Calculated properties

AlInTl$_2$P$_4$ [No. 82] by r2SCAN+rVV10 -> K$_0$ 69 GPa
Rh$_3$InTe$_2$S$_3$ [No. 19] by r2SCAN+rVV10 -> K$_0$ 128 GPa
ScAlO3 [R-3] by DFT (r2SCAN) -> K$_0$ 217 GPa [measured: ScAlO3 (GdFeO3-type perovskite, Pnma): bulk modulus = 218 GPa (isothermal, from high-pressure compression)]
eta-manganese(II) nitride by DFT (r2SCAN) -> K$_0$ 138 GPa
CuNdO$_3$ [No. 62] by DFT (r2SCAN) -> K$_0$ 114 GPa
BaLa5ZnS5 [P4/nmm] by DFT (r2SCAN) -> K$_0$ 67 GPa
SrCaO$_4$H$_2$ [No. 12] by DFT (r2SCAN) -> K$_0$ 42 GPa
HgAgBa$_4$GeSb [No. 123] by DFT (r2SCAN) -> K$_0$ 31 GPa
InSrBaO$_3$Cl [No. 129] by r2SCAN+rVV10 -> K$_0$ 85 GPa
Ga$_9$Co$_{10}$Mn [No. 87] by DFT (r2SCAN) -> K$_0$ 174 GPa
NiSc [No. 221] by DFT (r2SCAN) -> K$_0$ 117 GPa
ZrCrSi [P4/nmm] by DFT (r2SCAN) -> K$_0$ 130 GPa